Computed values

When an In atom (bonded to 4 O; 3.57 Å from the defect) at an O vacancy (charge +2; the missing O was bonded to 2 In, 1 Ga and 1 Zn; nearest metals In at 2.3 Å, Zn at 2.5 Å, In at 3.0 Å, Ga at 3.3 Å and Ga at 3.4 Å) in amorphous InGaZnO4 (cooled at 270 K/ps) is calculated with LAK on r²SCAN geometries (remark: such values missed their lab check, which had only other elements; a learned potential made the glass; includes a lasting rearrangement of the glass), the ¹¹⁵In NMR quadrupolar coupling parameter C_Q is -125 MHz.

We ran ωB97M-V/SMD//B3LYP-D4 with no outer waters on aqueous [Fe(C6H4NO2)(H2O)4]²⁺ (octahedral, sextet, ligand bound by 1 carboxyl O and 1 ring N; ligand, in any protonation state: picolinate) and found that its highest occupied orbital eigenvalue ε_H is -10.360 eV, its LUMO energy (may be a diffuse state) is -2.162 eV, its implicit solvation energy is -933.9 kJ mol⁻¹ and its molecular dipole moment referenced to the center of mass is 20.84 D.

When the etch step HBr(g) → Br (on 1 Ga) + H (on 1 As) (HBr splitting its H-Br bond, starting over Ga and As) on (110) face of GaAs with no preadsorbed species (cell area 1.35 nm²) is calculated with HSE06-D3(BJ)//r²SCAN+rVV10 (remark: its k-points omit Γ, so the gap may be too wide), the calculated HOMO–LUMO gap of the thin slab before the step, including surface states is 2.02 eV, the E_HOMO (slab, before reaction, vs. vacuum) is -5.70 eV, the lowest unoccupied orbital energy of the initial slab on the absolute vacuum scale is -3.68 eV and the calculated bandgap of the thin slab with surface states in the adsorbed-product configuration is 2.02 eV.

We ran RPBE//rev-vdW-DF2 on the dissociation of adsorbed cyclo[CH2CHCHCHCHCH] into adsorbed C6H6 and H on the Mo(111) surface (remark: not checked against measurements) and found that its energy change of the surface reaction, each species adsorbed on its own is -0.50 eV.

When a surface Si atom (bonded to H and 2 Si, and to C of the adsorbate; 1.4 Å below the adsorbate-free surface's top heavy atom) beside reacted CF3COOH (inserted into a surface Si-Si bond) on (2×1)-reconstructed Si(100) surface with one Si–OH and one Si–H per dimer, all Si–OH on the same side of the row (adsorbed at an areal density of 0.85/nm²) is calculated with r²SCAN ΔSCF on r²SCAN+rVV10 geometries (remark: other products may be lower), the Si 2p3/2 core-electron binding energy (CEBE) from the adsorbate-free substrate's vacuum level on a scale anchored to one measured line is 104.22 eV, the ΔE_B(Si 2p3/2) relative to the substrate line is 0.65 eV, the initial-state part of BE(Si 2p3/2) − BE(substrate Si 2p3/2) is 0.17 eV and the final-state term of ΔE_B(Si 2p3/2) relative to the substrate peak is 0.48 eV.

When an arsenic atom occupying an oxygen lattice site in m-HfO2 (O site (3 × Hf, 2.04–2.14 Å), q = -1) is calculated with DFT-r2SCAN (remark: such values missed their lab check), the initial-state O 1s BE shift vs. pristine bulk (one atom at 3.2 Å from the defect center, lower-valued of 2 distinct environments there) is -0.13 eV, the initial-state O 1s core-level binding energy shift relative to the pristine crystal for an atom 3.2 Å from the defect center (higher value of 2 inequivalent site types at that distance) is -0.06 eV and the initial-state O 1s BE shift vs. pristine bulk (one atom, 4.7 Å from defect center) is -0.32 eV.

We ran transition-state theory on rev-vdW-DF2//r²SCAN+rVV10 (no better than guessing on published processes) on the initial uptake of bis(ethylbenzene)molybdenum after the inhibitor acetylacetone (enol) (100 Pa; a full layer wherever it stays) on clean Mo(110) surface versus an a-SiO2 surface with 4.1 OH groups per nm² (gas-phase precursor at a pressure of 10 Pa) (remark: this method missed its lab check on sticking probabilities; first steps on ideal surfaces, not a film's selectivity; one patch of a glass that a learned potential made; the limits are for a further step that takes 1 s or no time; the slab has a lower form; this approach missed its lab check on selectivity; uptake on Mo(110) is rough; uptake on SiO2 is rough) and found that its lower limit of log10 of the uptake-rate ratio Mo(110)/SiO2 at 150 °C is -15.9, its lower limit of log10 of the uptake-rate ratio Mo(110)/SiO2 at 250 °C is -12.3, its lower limit of log10 of the uptake-rate ratio Mo(110)/SiO2 at 350 °C is -9.8, its upper limit of log10 of the uptake rate on Mo(110) over that on SiO2 at 150 °C is -13.6, its upper limit of log10 of the uptake rate on Mo(110) over that on SiO2 at 250 °C is -7.7 and its upper limit of log10 of the uptake rate on Mo(110) over that on SiO2 at 350 °C is -3.8.

We ran ωB97M-V//ωB97X-D3(BJ) on the gas-phase ion-pair formation e⁻ + FeCl(CO)3 → FeCl(CO)2⁻ + CO⁺ + e⁻ (remark: not checked against measurements; the double hybrid and the other functionals disagree; a ground state's spin is unsure; spin-contaminated) and found that its thermochemical threshold at 0 K is 12.90 eV.

We ran LAK + Landauer transport on the fcc Rh(111) / 2 atomic planes of hcp Ru(0001) / fcc Rh(111) junction (listed from the bottom up, strained by up to 0.4%, close-packed rows parallel, the two leads aligned) (remark: the same calculation in r2SCAN missed its lab check on sharp joins of pure metals; an idealized interface) and found that its RA product is 0.327 fΩ m², its mean probability of electron backscattering at the interface is 42.1 % and its ballistic Landauer conductance per unit area is 1.287 ×10¹⁵ S/m².

When the gas-phase ion-pair formation e⁻ + Ti(OtBu) → Ti⁺ + OtBu⁻ + e⁻ is calculated with ωB97M-V//ωB97X-D3(BJ) (remark: not checked against measurements; unsure, as CCSD(T) disagrees; a ground state's spin is unsure), the thermochemical threshold at 0 K is 8.81 eV.

When AlHCl(ads) → AlCl(ads) + H(ads) on the W(110) surface is calculated with r²SCAN+rVV10//rev-vdW-DF2 (remark: this method puts whole depositions too far uphill), the energy change of the surface reaction, each species adsorbed on its own is -0.21 eV.

We ran harmonic transition-state theory on optB88-vdW//rev-vdW-DF2 on RhCl(CO)2* dissociation into RhCl(CO)* and CO* on B-precovered Rh(111) (23.8 B/nm²) (supercell area of 1.01 nm²) (remark: the same calculation in rev-vdW-DF2 missed its lab check on clean surfaces' barriers; the layer has a lower arrangement that the search missed; the barrier may be too high, as the path starts above the reactants' lowest state; the surface itself rearranges; the layer rearranges into a lower form than its reference; may be too fast, as any rise to the separated fragments isn't counted) and found that its log10 of the probability of reaction per surface impingement from the gas at 300 °C is 0.0.

We ran DFT-r2SCAN on oxygen vacancy in amorphous Ga–Zn–O (Ga:Zn = 1:1) (N = 162 atoms, sample 8) (remark: a learned potential made the glass; not checked against measurements) and found that its long-range migration barrier from the lowest-energy site, charge state +2 is 2.27 eV.

We ran DD-r²SCAN on a niobium atom occupying a gallium lattice site in CuAu-I ordered InGaAs2 (spin-polarized, total moment 1 μB at charge state +1 and 2 μB at charge state 0) (remark: such values missed their lab check) and found that its vertical luminescence energy for conduction-band electron capture, initial defect charge +1 is 0.14 eV, its E_abs for electron photoemission to the conduction band from q = 0 (vertical) is 0.37 eV, its E_em^vert (h⁺ capture, initial q = 0) is 0.28 eV and its vertical optical transition energy for hole ionization at q = +1 is 0.51 eV.

We ran HISS on N on O's site with added F near the interface of amorphous SiO2 on amorphous InGaZnO4 (model 2) (1.5 Å into the amorphous InGaZnO4 from interface 1) (remark: one site in one model; the glass itself may hold the carrier; includes a wider rearrangement of the stack; an unsure charge correction; its depth differs with its charge; the same calculation in HSE06 missed its lab check) and found that its thermodynamic transition level ε(+4/+3) relative to the valence band maximum of amorphous InGaZnO4 is 0.35 eV.

We ran rev-vdW-DF2//r²SCAN+rVV10 on the reaction NH2* + EtOH → OEt* + NH3 (EtOH = ethanol) on (3 NH2 + 1 NH3) per 4 top Al atoms on AlN(0001) (surface cell area 1.00 nm²) (remark: r2SCAN+rVV10 missed its lab check on barriers; an unconfirmed saddle; the polar slab has an unscreened field) and found that its activation energy from the adsorbed state is 2.82 eV and its E_TS relative to the separated reactants is 2.40 eV.

When the Σ17 (410)[001] symmetric tilt grain boundary in bcc Nb is calculated with DFT-r2SCAN (remark: this method missed its lab check; may depend on the cell's size), the E_GB is 1.182 J/m^2 and the interfacial excess volume per unit area is 0.13 Å.

We ran RPBE ΔSCF on r²SCAN+rVV10 geometries on a C atom (bonded to 2 H, O and C) of intact adsorbed SiMe3(OEt) on bare TiN(100) (coverage 0.86 per nm²) (remark: its lab check passed, but had no case like this; the hole is probably overscreened in this small cell) and found that its binding energy of the C 1s photoemission line (zero at the Fermi level, calibrated using one measured line) is 287.83 eV.

We ran PBEsol ΔSCF on HSE06 geometries on an O atom (bonded to 3 Hf at 1.99 to 2.61 Å and 1 Ag at 2.35 Å; bonded to the added Ag; 1.2 Å into the amorphous HfO2 from the interface) at interstitial Ag (charge +1; 0.5 Å into the amorphous In3GaZn2O8 from the interface) in a stack of amorphous HfO2 on amorphous In3GaZn2O8 (remark: atoms' shifts narrowly missed their lab check; one small model of the interface; includes a wider rearrangement of the stack; atoms move off their sites; includes this model's interface dipole) and found that its ΔBE(O 1s) vs. the interior mean of defect-free amorphous In3GaZn2O8 is 0.00 eV, its initial-state contribution to the O 1s core-level shift relative to the mean line position inside defect-free amorphous In3GaZn2O8 is 0.07 eV and its final-state contribution to the O 1s core-level shift relative to the mean line inside defect-free amorphous In3GaZn2O8 is -0.07 eV.

When gaseous WF2Cl4 (name: tetrachlorodifluorotungsten) is calculated with ωB97M-V//ωB97X-D3(BJ), the W 5d weight in the excess-electron MO of the relaxed anion is 61 %, the Cl 3p weight in the excess-electron MO of the relaxed anion is 36 % and the root-mean-square (RMS) radius of the orbital occupied by the extra electron in the geometry-optimized anion is 1.8 Å.

We ran optB88-vdW//r²SCAN+rVV10 on the reaction O-H* + SiH3(NSi2H6) → O-SiH2(NSi2H6)* + H2 on methylated amorphous SiO2 with 2.8 Si-CH3/nm² and 1.4 OH/nm² (model of SiOCH) (surface cell area 1.45 nm²) (remark: r2SCAN+rVV10 missed its lab check on barriers; one patch of a glass that a learned potential made; the slab may have a lower form) and found that its activation energy from the adsorbed state is 1.55 eV and its E_TS relative to the separated reactants is 0.77 eV.

We ran ωB97X-D3(BJ) on the product complex of the gas-phase ligand exchange Pt(CH3)2(cod) + AlH3 → PtH(CH3)(cod) + AlH2(CH3) (singlet; cod: 1,5-cyclooctadiene) and found that its aluminum–carbon distance for the bond that the reaction forms is 1.95 Å and its bond order (Mayer) of the Al–C bond formed on going from reactants to products is 1.11.

We ran CCSD(T)//ωB97X-D3(BJ) on gaseous LaF (name: lanthanum monofluoride) (remark: not checked against measurements) and found that its vertical electron affinity EA_v is 0.82 eV, its EA (adiabatic) is 0.81 eV and its vertical detachment energy of the anion is 0.92 eV.

When the band of the symmetric Si-H stretch of SiH2 bonded to Ge and Si (one mode per cell) at the reacting site after the step Si2H6(g) → Si2H5* + H* (at neighbouring atoms of two dimers in one row (bare Ge and bare Ge)) on clean Ge(001)-2×1 (2.6 nm² cell) is calculated with rev-vdW-DF2 (remark: not checked against measurements; the product may have lower forms), the infrared intensity per cell for polarization perpendicular to the surface is 18 km/mol.